First-principles data

The (11-20) surface of Ag2PdSn (P-6m2) (4.5 Å film) was studied in HLE17 (remark: doubtful), where its density of states within about 0.2 eV of the Fermi level equals 0.457 states/eV per atom.
Substitutional hafnium on the tantalum site (Hf_Ta) in 2H-TaS2 (1 in every 8 substituted) was studied in rVV10 (remark: doubtful: the cells may differ in a second way, such as a distortion that only some of them made, so their differences needn't come from the stated change), where its density of states within about 0.4 eV of the Fermi level equals 0.619 states/eV per atom.
Substitutional silver on the copper site (Ag_Cu) (site 1 of 2) in enargite-type Cu3PSe4 (1 in every 12 substituted) was studied in DFT-LDA (remark: doubtful: it includes the strain energy of another functional's geometry), where its substitution energy equals 0.30 eV.
A neutral Ir vacancy (site 3 of 3) in La2Ir4Sn3Ge (P-4m2) (30-atom cell, from the pure elements) was studied in GGA-PBEsol, where its formation energy equals 0.54 eV.
A neutral missing oxygen atom (v_O) (site 9 of 12) in MoO3 (P1, triclinic) (32-atom host supercell, Mo-rich regime) was studied in LAK (remark: doubtful: it includes the strain energy of another functional's geometry), where its formation energy equals 0.93 eV.
Within r2SCAN meta-GGA, BaSn2O3 (110) (C2/c, monoclinic) (film 5.0 angstroms in thickness) is found to have a computed smallest direct gap of 2.195 eV.
Within r2SCAN+D3(BJ), substitutional niobium on the titanium site (Nb_Ti) (next to 3 Se and 3 Te) in Ti2Pd3Te8Se2 (P3m1, trigonal) (1 in every 6 substituted) is found to have a density of states within about 0.4 eV of the Fermi level of 0.569 states/eV per atom.
A neutral H interstitial in Al4N3P (Cmc21) (48-atom cell, from the pure elements) was studied in HSE06 hybrid DFT, where its formation energy equals 1.69 eV.
MgAgF4 (P2_1/c, monoclinic) was studied in GGA-PBEsol (remark: without LO-TO splitting), where its highest zone-center phonon equals 475 cm⁻¹.
HfZrTi4N6 (P3m1, trigonal) was studied in r2SCAN meta-GGA, where its lattice constant a equals 3.078 Å and its lattice constant c equals 15.04 Å.
Within HISS, the (110) surface of Co5Si (P4/mmm) (3.6 Å film) (remark: doubtful: the cells may be in different spin or electronic states, so their differences needn't come from the stated change) is found to have a density of states within about 0.2 eV of the Fermi level of 0.159 states/eV per atom, a spin polarisation near the Fermi level of 44.20 % and a largest spin moment on one atom of 2.240 μB.
A neutral N vacancy in InAl2BN4 (P-42m) (32-atom cell) was studied in HSE06 hybrid DFT, where its computed widest gap near the Fermi level equals 2.399 eV, its computed gap between filled and empty levels equals 0.660 eV, its net spin moment of the cell equals 1 μB and its largest spin moment on one atom equals 0.100 μB.